{"compound": "HgZrTeO6", "space_group": "P42nm, #102", "method": "r2SCAN+rVV10", "calculated least direct gap [eV]": 2.30}
{"compound": "La2Co6Ni11C3", "space_group": "R-3m", "method": "r²SCAN", "calculated band gap [eV]": 0.0}
{"compound": "Li3NbO4", "space_group": "P-43m", "system": "start: r²SCAN", "method": "G₀W₀@r2SCAN", "least direct gap by G0W0 from r2SCAN [eV]": 8.08, "excess of the least direct gap over the band gap by G0W0 from r2SCAN [eV]": 0.03}
{"compound": "GdNiGa4", "space_group": "Cmcm, #63", "method": "r2SCAN+rVV10", "energy of formation [eV per atom]": -0.6}